First-principles data

Q: What does HSE06 on r2SCAN geometries give for an O atom (bonded to 1 In, 1 Ga and 2 Zn; 2.98 Å from the defect) at an O vacancy (charge +2; the missing O was bonded to 1 In, 1 Ga and 2 Zn; nearest metals Zn at 2.1 Å, Zn at 2.2 Å, Ga at 2.2 Å, In at 2.3 Å and Ga at 2.9 Å) in a-InGaZnO4 cooled at a rate of 3 × 10¹² K/s (remark: such values missed their lab check; a learned potential made the glass)?
A: The C_Q (e²qQ/h) of ¹⁷O is -1.60 MHz.